First-principles data

At the r2SCAN level, a Ge-for-Si substitution ($\mathrm{Ge_{Si}}$) in ZrSi$_2$ (zirconium disilicide) [Cmcm] (lowest-energy inequivalent site) shows a Bader charge on Ge of -0.63 e, a Ge site moment, m(Ge) of 0 Bohr magnetons, a relaxation volume ΔV$_{rel}$ of 2.2 Å^3, a shortest Ge-Si interatomic distance of 2.64 angstrom and a shortest Ge-Zr interatomic distance of 2.84 angstrom.

At the r²SCAN on r²SCAN+rVV10 geometries level, a surface Ge atom (bonded to 2 Si and Ge, and to C of the adsorbate; 0.5 Å below the adsorbate-free surface's top heavy atom) beside intact adsorbed hexafluorobutadiene on (100)-oriented Si$_{0.5}$Ge$_{0.5}$ with a bare surface (tilted dimers, p(2×2) superstructure) (surface coverage 0.82 nm⁻²) (remark: one random arrangement of the alloy) shows a Bader charge on Ge in the ground state of 0.11 e and a q$_{Bader}$(Ge) with the core hole (hole charge included) of -0.36 e.

According to r²SCAN on r²SCAN+rVV10 geometries, a surface Ge atom (bonded to 3 Ge, and to O of the adsorbate; 0.7 Å below the adsorbate-free surface's top heavy atom) beside intact adsorbed CF3COOH on unpassivated germanium (100) in the p(2×2) tilted-dimer structure (surface coverage 0.78 nm⁻²) has a Bader charge on Ge in the ground state of 0.48 e and a q$_{Bader}$(Ge) with the core hole (hole charge included) of 0.27 e.

According to r2SCAN, an additional germanium atom in an amorphous SiBCN matrix containing 8% hydrogen (0 charge state, average over supercells) (remark: the glass is a bond-switching model) has a QTAIM charge of Ge at the transition state of migration of 0.92 e, a saddle-point net spin moment for migration of 0.0 Bohr magnetons, a distance between Ge and the closest neighboring atom in the activated state of migration of 2.10 angstrom and a transition-state strain energy of the glass matrix for migration of 1.22 eV.